{"compound": "bare (10-10) face of AlN", "system": "O atom (bonded to C, and to Al of the surface) of intact adsorbed hexafluoroacetylacetone (enol), at a coverage of 1.08/nm²", "method": "r2SCAN ΔSCF on r2SCAN+rVV10 geometries", "remark": "not checked against measurements; at best metastable, as a reacted form is lower", "O 1s binding energy shift with respect to O bonded to C in Hhfac vapor [eV]": -2.09, "initial-state part of the O 1s shift (relative to O bonded to C in gaseous Hhfac) [eV]": -1.17, "ΔBE_fs(O 1s) relative to O bonded to C in gas-phase Hhfac [eV]": -0.92}
{"compound": "uncovered (110) face of molybdenum", "system": "Cl atom (in Cl3OW; bonded to W, and to 3 Mo of the surface) of reacted WOCl4 (split into Cl3OW (on Mo) and Cl (on Mo)), at a coverage of 0.89/nm²", "method": "RPBE ΔSCF on r2SCAN+rVV10 geometries", "remark": "not checked against measurements; other products may be lower", "Cl 2p3/2 binding energy shift relative to Cl bonded to W in gas-phase WOCl4 (work function of the adsorbate-free surface added) [eV]": -1.81}
{"compound": "cubic indium phosphide", "space_group": "F-43m", "system": "Na_In center, spin-polarized, total moment 1 μB at charge state -1 and 0 μB at charge state -2", "method": "HISS", "offset ΔQ of the potential energy curve minima for charge states -1 and -2 [amu^½ Å]": 3.88, "maximum ionic displacement between the -1 and -2 charge states [Å]": 0.34}
{"compound": "hydroxylated α-Al2O3(0001), with 15.3 bridging OH per nm², then modified (added HF: 0.7 per nm²)", "system": "recoil ejection of F from the surface, F recoil perpendicular to and away from the surface, site 3.22 Å below the outermost atom, 2 F–Al surface bonds, cell area 1.37 nm², 0 K", "method": "r2SCAN molecular dynamics", "remark": "not checked against measurements; it probably comes clear as an ion, and the cost of making it neutral is counted", "recoil ejection threshold [eV]": 9.48, "minimum recoil energy for ejection over the removal energy at frozen geometry": 1.22}
{"compound": "reaction AlH3(N(CH3)3)* → AlH3* + N(CH3)3* on Rh(111) precovered with 1.9 acac per nm²", "system": "1.57 nm² cell, acac: acetylacetonate", "method": "harmonic transition-state theory on rev-vdW-DF2", "remark": "this method missed its lab check on clean surfaces' barriers; it may split as it lands; the barrier may be too high, as the path starts above the reactants' lowest state; only an estimate, as no saddle converged; may be too fast, as any rise to the separated fragments isn't counted", "log10 of the forward rate coefficient in s⁻¹ at 200 °C": -9.4, "log10 of the forward rate coefficient in s⁻¹ at 300 °C": -5.5, "log10 of the forward rate coefficient in s⁻¹ at 400 °C": -2.7}
{"compound": "amorphous oxide of Ga and Zn in the atomic ratio 1:1", "system": "O atom (neighbours Ga at 1.85 Å (which has 4 O), Ga at 1.90 Å (4 O), Ga at 1.93 Å (3 O); 3.18 Å from the defect) at an O vacancy holding one H (charge 0; as H on metal; the missing O was bonded to 1 Ga and 3 Zn; nearest metals Zn at 1.8 Å, Zn at 1.9 Å, Ga at 1.9 Å, Ga at 2.9 Å and Zn at 3.0 Å)", "method": "LAK on r2SCAN geometries", "remark": "not checked against measurements; a learned potential made the glass; it may ionize in a larger cell; this form is never the stable one in HSE06", "¹⁷O Fermi contact term [MHz]": -110, "¹⁷O hyperfine principal value (smallest in magnitude) [MHz]": -102, "¹⁷O hyperfine coupling Ayy (intermediate-magnitude principal value) [MHz]": -103, "¹⁷O hyperfine principal value (largest in magnitude) [MHz]": -125}
{"compound": "zirconia (ZrO2)", "space_group": "P4_2/nmc", "system": "mode I cleavage on (101), tetragonal polymorph, symmetric O termination, cut between layers 1.17 Å apart", "method": "r2SCAN", "remark": "on a k-mesh that may miss the band edges", "calculated band gap at a rigid opening of 1.05 Å [eV]": 4.08, "calculated band gap at a rigid opening of 1.4 Å [eV]": 4.01, "calculated band gap at a rigid opening of 1.9 Å [eV]": 3.96, "calculated band gap at a rigid opening of 2.6 Å [eV]": 3.90, "calculated band gap at a rigid opening of 3.6 Å [eV]": 3.86}
{"compound": "a shorted capacitor of polar (Pca21) Hf0.5Zr0.5O2 (111) between Rh(111) electrodes", "system": "6 cation planes thick, ordered alloy, fcc Rh strained to fit the film, abrupt single-domain model, polarization counted from cubic fluorite, with 1/2 H added for each outermost cation at its top interface, polarized toward the top interface", "method": "r2SCAN+rVV10", "remark": "not checked against measurements", "out-of-plane polarization ratio P_mid-film/P_bulk [%]": 106}
{"compound": "ordered AlSb0.5As0.5", "space_group": "P-4m2", "system": "P_Al center, alloy with ordered site occupancies", "method": "HSE06", "zero-phonon transition energy for hole capture by the q = 0 defect [eV]": 0.71, "E_rel (h⁺ capture at q = 0) [eV]": 0.18, "mean energy of the phonons coupled to hole capture by a centre of charge 0 [meV]": 29, "HR factor S, lower limit (h⁺ capture, charge state 0)": 6.4, "classical hole capture barrier (q = 0) [eV]": 0.37, "emission peak energy for radiative hole capture in charge state 0 [eV]": 0.52}
{"compound": "amorphous InGaZnO4 of low density (4.75 g/cm³)", "system": "O atom (bonded to 1 Ga and 2 Zn; 2.50 Å from the defect) at an O vacancy (charge +2; the missing O was bonded to 1 In and 3 Zn; nearest metals Zn at 2.0 Å, Zn at 2.5 Å, In at 2.5 Å, Zn at 2.9 Å and Zn at 3.2 Å)", "method": "r2SCAN", "remark": "not checked against measurements; a learned potential made the glass; without the cell's charged background, about 0.2 eV higher per unit of positive charge; with the core hole its sign may differ", "O 1s XPS binding energy shift (initial-state approximation) referenced to the mean of all O sites in the defect-free film [eV]": 0.04, "defect-induced initial-state shift in the O 1s binding energy of the same atom [eV]": 0.29}
{"compound": "cubic Y2O3", "space_group": "Ia-3", "system": "Ca on Y's site next to Zr on Y's site, charge +1, spin 1/2, on the Y site with 6 O at a mean 2.28 Å and the Y site with 6 O at a mean 2.28 Å, about C1 symmetry", "method": "PBEsol on HSE06 geometries", "total spin-up minus spin-down population of the Ca atoms [electrons]": 0.00, "total spin-up minus spin-down population of the O atoms [electrons]": 1.02, "total spin-up minus spin-down population of the Y atoms [electrons]": -0.02, "total spin-up minus spin-down population of the Zr atoms [electrons]": 0.00}
{"compound": "initially bare Si(100), with buckled dimers (p(2×2)), after adding 13.5 F per nm²", "system": "one impact of a neutral 50 eV Ar atom, incident at 30° from the normal, on a line that passes 1.53 Å from F 1.0 Å above the top and 1.74 Å from F 0.9 Å above the top, slab at 0 K, depths below the host's highest atom, negative above it", "method": "r2SCAN molecular dynamics", "remark": "one trajectory, not a mean", "projectile depth position (t = 27 fs) [Å]": -0.99, "projectile depth position (t = 32.3 fs) [Å]": -0.49, "projectile depth position (t = 36.2 fs) [Å]": -0.20, "projectile depth position (t = 74.3 fs) [Å]": 1.29, "projectile depth position (t = 226.9 fs) [Å]": 1.53, "projectile depth position (t = 319.3 fs) [Å]": 0.52}